DFT results

crystal; symmetry; case; theory; remark; net spin on the atom (in its Voronoi cell) [electrons]; net s spin on the atom (in its PAW sphere) [electrons]; net p spin on the atom (in its PAW sphere) [electrons]; net d spin on the atom (in its PAW sphere) [electrons]
4H-SiC; P63mc; Ti on Si's site next to interstitial H, 4H polytype, charge 0, spin 1/2, on the quasi-cubic site of Si, about Cs symmetry, nucleus: Ti with 1 H at 1.78 Å and 5 C at 1.98 to 2.55 Å, part of the defect and with the most spin; HSE06; this charge is never the stable one; 0.759; 0.006; 0.004; 0.724